{"compound": "w-aluminum nitride", "system": "beryllium dopant on an aluminum site (BeAl), charge 0, spin 1/2, about C3v symmetry, nucleus: Al with 4 N at 1.89 to 1.91 Å, 4.97 Å from the atom with the most spin, mean of 3 alike", "method": "HSE06", "²⁷Al quadrupolar coupling constant [MHz]": 1.52, "EFG asymmetry parameter η": 0.15, "net spin within the atom's Voronoi cell [electrons]": 0.002, "integrated p spin density inside the atomic PAW sphere [electrons]": 0.001, "atomic d spin population ρd (PAW sphere) [electrons]": 0.001}